{"formula": "initially bare monoclinic HfO2(-111), after replacing 1.5 O per nm² by 2 Br each", "case": "reaction O(surface) + 2 HBr(g) → 2 Br(surface) + H2O(g), 1.31 nm² cell", "xc": "(RPA+rSE)@PBEsol//r²SCAN+rVV10", "remark": "not checked against measurements; rSE may overbind here", "mean energy of reaction for building up this coverage from zero [eV]": -2.23}
{"formula": "bare ruthenium(0001)", "case": "reaction C4H7O2* → C4H7O* + O* at a full inhibitor layer of butanoic acid (bound by nPrCOOH → C4H7O2* + ½ H2; 6.3 per nm²), in-plane cell area 1.57 nm²", "xc": "transition-state theory on rev-vdW-DF2//r²SCAN+rVV10", "remark": "r2SCAN+rVV10 missed its lab check on layers' densities and losses; the products may lie far above their lowest places", "log kb (base 10, backward reaction, s⁻¹) at 250 °C": 10.2}
{"formula": "near-interface oxygen vacancy in a-SiO2/a-InGaZnO4", "case": "layer: amorphous InGaZnO4, distance from interface 1: 4.2 Å, bonded atoms: 1 Ga + 2 In, Fermi level: VBM of a-InGaZnO4, reference: O2 molecules", "xc": "HISS", "remark": "one site in one model; not converged with the cell's size; not checked against measurements", "formation energy of the defect with charge q = 0 [eV]": 3.40}
{"formula": "gaseous Sn(OMe)⁺", "case": "singlet, cation of: methoxotin", "xc": "ωB97X-D3(BJ)", "zero-point energy correction [eV]": 1.128, "minimum harmonic frequency ω_min [cm⁻¹]": 111, "ω_max (harmonic) [cm⁻¹]": 3186}
{"formula": "a-In–Ga–Zn–O with cation ratio In:Ga:Zn = 10:1:1", "case": "O atom (bonded to 2 In and 1 Zn; to 3 In and 1 Zn without the defect; 3.00 Å from the defect) at an O vacancy holding one H (charge +1; as H on metal; the missing O was bonded to 3 In; nearest metals In at 2.1 Å, In at 2.3 Å, In at 2.4 Å, In at 2.9 Å and Zn at 3.2 Å)", "xc": "DFT-r2SCAN", "remark": "not checked against measurements; a learned potential made the glass; without the cell's charged background, about 0.2 eV higher per unit of positive charge; with the core hole its sign may differ", "initial-state contribution to the O 1s binding energy shift from the average over O atoms in the defect-free film [eV]": 0.13, "O 1s binding energy shift in the initial-state approximation, relative to the same atom without the defect [eV]": -0.13}
{"formula": "splitting of chemisorbed or physisorbed Si(CH3)2(CHCH2) into Si(CH3)2* + CH2CH* on aluminum-terminated θ-CuAl2(001)", "xc": "optB88-vdW//rev-vdW-DF2", "remark": "not checked against measurements", "reaction energy E_rxn, non-interacting separate adsorbates [eV]": -0.24}
{"formula": "surface reaction NH3* → NH2* + H* on the Si-terminated PtSi(011) surface (axes b < a < c)", "xc": "rev-vdW-DF2", "TS N···H distance (bond cleavage) [Å]": 1.46, "abs(ν_imag) at the TS, rigid slab [cm⁻¹]": 1398, "Bader charge on the adsorbate in the transition state (net) [e]": -0.44, "ZPE difference between transition state and initial state [eV]": -0.19}
{"formula": "an O vacancy holding two H in amorphous In-Ga oxide (In:Ga = 2:1)", "case": "mean over sites, Fermi level at the conduction band minimum, against ½O2 and ½H2", "xc": "DFT-HSE06", "remark": "a learned potential made the glass; not checked against measurements", "formation energy at charge +2 [eV]": 2.27, "formation energy at charge 0 [eV]": 4.05}
{"formula": "bare α-Al2O3(0001)", "case": "reaction AlMe3 → AlMe2* + Me* (dissociative adsorption), A_cell = 1.37 nm²", "xc": "RPBE//r²SCAN+rVV10", "remark": "not checked against measurements", "energy of adsorption of the unreacted species (exothermic taken as negative) [eV]": -2.27, "reaction energy (from the separated reactants to the product, at the best site found) [eV]": -2.53}
{"formula": "Pb/1H-MoS2 monolayer with one upper-face S monovacancy (one Pb atom, no substrate)", "xc": "rev-vdW-DF2 on r²SCAN+rVV10 geometries", "remark": "the same calculation in r2SCAN+rVV10 missed its lab check", "binding energy at the most stable site, relative to the free atom (positive = bound) [eV]": 3.27, "saddle-point energy for passing through, measured from the free-atom limit [eV]": 4.36, "energy of the most strongly bound site measured from the adatom state on the pristine sheet [eV]": -2.11, "transition-state energy of through-layer migration, adatom on the pristine layer as reference [eV]": 5.53}
{"formula": "complex of one oxygen vacancy and 2 fluorine atoms near the a-HfO2/a-In2O3 interface", "case": "1.0 angstroms inside the HfO2 (amorphous) from interface 1", "xc": "DFT-HSE06", "remark": "one site in one model", "total spin magnetisation in charge state 0 [Bohr magnetons]": 0.00}
{"formula": "Ru at the Σ5 (310)[001] symmetric tilt grain boundary in fcc Ir", "case": "one solute atom per 0.94 nm²", "xc": "DFT-PBEsol", "remark": "the same calculation in r2SCAN missed its lab check", "min E_seg vs. substitutional solute in bulk Ir (E_seg < 0: segregation favored) [eV]": -0.06}
{"formula": "free pair of neutral osmium and bismuth atoms", "case": "for the lowest-energy unrestricted determinant found", "xc": "scalar-relativistic PBE0", "remark": "unlike r2SCAN's", "net number of unpaired spins at a separation of 0.45 Å": 3}
{"formula": "initially bare NiAl(110), after adsorbing 13.0 Br per nm²", "case": "reaction Br(g) → Br(surface), 0.92 nm² cell", "xc": "r²SCAN+rVV10", "remark": "this method missed its lab check; a rebuilt layer, which a real surface needn't reach", "mean energy of reaction for building up this coverage from zero [eV]": -2.81}
{"formula": "AbA-BaB-AcA-stacked MoS2/WS2/WS2 heterotrilayer (bottom layer first)", "case": "sites labeled bottom to top, uppercase for anions and lowercase for cations, strained to the same lattice parameter", "xc": "optB86b-vdW", "remark": "not checked against measurements", "lattice constant [Å]": 3.166, "areal binding energy per interlayer interface [meV/Å²]": 25.11, "potential step (top vacuum minus bottom vacuum) [mV]": -22.7, "out-of-plane 2D polarisation (positive upwards) [pC/m]": -0.201}
{"formula": "amorphous In-Zn-O with In:Zn = 1:1", "case": "In atom (bonded to 5 O; to 6 O without the defect; 2.41 Å from the defect) at an O vacancy (charge +2; the missing O was bonded to 3 In and 2 Zn; nearest metals In at 2.0 Å, In at 2.4 Å, Zn at 2.5 Å, Zn at 2.7 Å and In at 2.7 Å)", "xc": "DFT-r2SCAN", "remark": "such values missed their lab check, which had only other elements; a learned potential made the glass", "nuclear quadrupole interaction constant C_Q(¹¹⁵In) [MHz]": -292, "electric field gradient asymmetry parameter": 0.16}
{"formula": "fluorinated silicate glass (SiOF) containing 7 at.% F (Si36F8O68 cell)", "case": "reaction Si-O + HF → Si-F + H-O of one molecule with one Si-O bond, for a single 1.62 Å bond selected for its low transition-state energy, attacked Si coordinated by 1 F and 3 O, leaving O by 2 Si, Si–O–Si angle 122°", "xc": "r²SCAN on r²SCAN+rVV10 geometries", "remark": "barely checked against measurements; the glass is a bond-switching model; probably about 0.2 eV too low, to judge by coupled cluster on molecules; the attacked bond doesn't fully break", "relative TS energy ΔETS (w.r.t. the gas-phase reactant and guest-free glass) [eV]": 0.71, "ETS − E(lowest state of the molecule beside the bond) [eV]": 1.01}
{"formula": "the reaction CH3NH2* → CH3* + NH2* on W(110)", "xc": "optB88-vdW//rev-vdW-DF2", "remark": "the same calculation in rev-vdW-DF2 missed its lab check; only an estimate, as no saddle converged", "transition-state energy relative to the adsorbed reactant [eV]": 1.23, "ETS relative to the gas-phase reactant [eV]": -0.17}
{"formula": "β-Si3N4(0001) with 6.0 NH2 and 6.0 NH per nm²", "case": "band of the rock of CH3 bonded to Si (the 3rd highest in wavenumber of 3 such; 2 modes per cell) at the reacting site after the step N-H* + SiMe3Cl → N-SiMe2Cl* + CH4, 1.5 nm² cell", "xc": "HSE06-D3(BJ)", "remark": "not checked against measurements; the product may have lower forms", "absolute IR intensity A per cell (E-field perpendicular to the surface) [km/mol]": 9.6}
{"formula": "wurtzite-structure AlN containing 8.33 at.% strontium and 8.33 at.% titanium relative to total cations", "case": "zero pressure, one Al40Sr4Ti4N48 SQS, single-domain state", "xc": "DFT-HSE06", "remark": "the same calculation in r2SCAN+rVV10 missed its lab check", "d33 [pm/V]": 7.0, "d31 [pm/V]": -2.8, "d15 [pm/V]": -3.5, "d33,f piezo coefficient of a clamped thin film (c-axis direction) [pm/V]": 4.95}
{"formula": "gas-phase dissociation Mo(NtBu)(OH)⁻ → Mo(NtBu) + OH⁻", "xc": "ωB97M-V//ωB97X-D3(BJ)", "remark": "not checked against measurements; a ground state's spin is unsure", "dissociation energy D_0 [eV]": 4.29}
{"formula": "4H-SiC", "sg": "P63mc", "case": "Li on Si's site, 4H polytype, quasi-cubic (k) Si site, neutral, 3 unpaired electrons, 1e20 defects/cm³", "xc": "r²SCAN + T-matrix and Boltzmann transport", "remark": "this method missed its lab check; leaves out scattering by the defect's spin or reorientation; the change in the bonds probably reaches beyond the atoms calculated", "average defect scattering rate of 2 THz phonons from mass contrast alone [ns⁻¹]": 0.039, "average defect scattering rate of 3 THz phonons from mass contrast alone [ns⁻¹]": 0.19, "average defect scattering rate of 4 THz phonons from mass contrast alone [ns⁻¹]": 0.58, "average defect scattering rate of 6 THz phonons from mass contrast alone [ns⁻¹]": 2.7, "average defect scattering rate of 8 THz phonons from mass contrast alone [ns⁻¹]": 10, "average defect scattering rate of 12 THz phonons from mass contrast alone [ns⁻¹]": 64}
{"formula": "a single Cu adatom on Cu(111) with Au in a quarter of its top layer", "xc": "r²SCAN+rVV10", "remark": "not checked against measurements; the added element's arrangement is assumed", "hopping diffusion barrier E_hop along the lowest-barrier direction [eV]": 0.284}
{"formula": "pre-reaction adduct for gas-phase formation of W(NH2)Cl4 and SiCl(NH2)3 from WCl5 and Si(NH2)4", "case": "doublet; second reactant: a molecular model of an amino group; surface modeled: silicon nitride", "xc": "PBE0-D3(BJ)//ωB97X-D3(BJ)", "remark": "not checked against measurements; strong spin-orbit coupling is left out", "enthalpy relative to the separated reactants at 298 K [kJ/mol]": -126.4}
{"formula": "clean (111) surface of aluminum", "case": "Si atom (in C2H6Si; bonded to 2 C, and to 2 Al of the surface) of the adsorbed product of the step SiMe3* → SiMe2* + Me* (earlier: SiMe3(NMe2) dissociates at its bond to NMe2), surface coverage 0.91 nm⁻²", "xc": "PBEsol ΔSCF on r²SCAN+rVV10 geometries", "remark": "not checked against measurements; the product may have lower forms", "core-level Si 2p3/2 binding-energy shift (relative to Si bonded to N and 3 C in gaseous SiMe3(NMe2), after adding the adsorbate-free surface's work function) [eV]": -2.46}
{"formula": "gas-phase reaction ZrI → Zr + I", "xc": "PBE0-D3(BJ)", "remark": "spin-orbit coupling is treated only roughly", "Zr-I bond distance to the departing ligand in the reactant complex [Å]": 2.719, "total bond order to the leaving ligand (Wiberg-Mayer analysis)": 1.10, "relaxed stretching force constant of the bond being broken [N/m]": 140, "q_Bader(leaving ligand) in the reactant [e]": -0.63, "non-ZPE-corrected dissociation energy to fragments in their unrelaxed geometries [kJ/mol]": 378}
{"formula": "Si(SiH3)F2-SiH3 + HF + AcOH (aqueous Si–Si cleavage, Si cluster model)", "case": "associative mechanism, 3 additional explicit waters, preformed etchant complex at 1 mol/L", "xc": "r²SCAN-D4/SMD//B3LYP-D4", "remark": "this method missed its lab check; no saddle was found, so a constrained structure stands in for it", "free energy of the second transition state (Si–Si bond breaking) with respect to the isolated reactants at 25 °C [kJ/mol]": 69.9}
{"formula": "Cu at the Ru(0001)/O-terminated α-quartz SiO2(0001) coincidence interface", "case": "one solute per 0.82 nm² of interface, lattice-matched at 13:4 surface cells with a 13.9° twist, mismatch strain of -0.9% and -0.9% taken up by SiO2", "xc": "DFT-r2SCAN", "remark": "this method missed its lab check; an idealized interface, with no sites tried inside the SiO2; the fracture surfaces are metastable; the bare oxygen-rich face may have a lower form", "Δ(2γ_int) per solute atom in the Rice-Wang model, solute on the Ru fracture surface (negative = embrittling) [eV]": -0.02, "ΔW_sep (solute on the Ru fracture surface) [J m-2]": 0.00}
{"formula": "the gas-phase dissociation HfCpH3⁻ → HfCpH2⁻ + H", "xc": "ωB97M-V//ωB97X-D3(BJ)", "remark": "not checked against measurements; a ground state's spin is unsure", "dissociation energy D_0 [eV]": 3.35}
{"formula": "gaseous MoCl(NMe2)", "case": "name: chloro(dimethylamido)molybdenum", "xc": "ωB97X-D3(BJ)", "Hirshfeld charge of the molybdenum atom [e]": 0.43, "Hirshfeld charge of the chlorine atom [e]": -0.33, "Hirshfeld group charge q(NMe₂) [e]": -0.11, "Hirshfeld ρs(Mo)": 3.77, "Hirshfeld ρs(Cl)": 0.12, "Hirshfeld spin population of the NMe2 group": 0.11}
{"formula": "(100) crystal plane of beta-phase ZrF4, as a surface", "case": "reaction Zr(CF3COO)* + 3 F* → Zr vacancy + ZrF3(CF3COO)(g) at a top Zr atom (originally bonded to 6 F), 1.54 nm² slab cell", "xc": "r²SCAN+rVV10", "remark": "not checked against measurements", "energy cost of releasing the etch product from the surface into the gas phase [eV]": 4.12}
{"formula": "EI fragmentation TaO2(OH) + e⁻ → [OH]⁺ + TaO2 + 2e⁻ (gas phase)", "xc": "ωB97M-V//ωB97X-D3(BJ)", "remark": "not checked against measurements", "thermodynamic energy threshold E_thr at 0 K [eV]": 18.00}